Computed values

| crystal | symmetry | system | functional | surface energy [J/m²] |
|---|---|---|---|---|
| Ca2Cu2Ga | Immm, No. 71 | (100) surface, slab thickness = 6.3 Å | r2SCAN+D3(BJ)-ATM | 1.1 |
| ZrPdNiSn | F-43m, No. 216 | (110) surface, slab thickness = 4.5 Å | PBEsol | 1.5 |